[r²SCAN+rVV10] amorphous Ge21Sb10Se60Te9 (remark: a learned potential made the glass): isochoric specific heat capacity from harmonic phonons at 500 K = 0.284 J/g·K, isochoric specific heat capacity from harmonic phonons at 600 K = 0.285 J/g·K
[r²SCAN+rVV10] a-Si22.9Al11.6Zr4.3O40.4N20.8 (remark: a learned potential made the glass): mean Born effective charge (BEC) on aluminum atoms = 2.81 e, mean Born effective charge (BEC) on nitrogen atoms = -2.28 e, mean Born effective charge (BEC) on oxygen atoms = -1.93 e, mean Born effective charge (BEC) on silicon atoms = 3.25 e, mean Born effective charge (BEC) on zirconium atoms = 4.48 e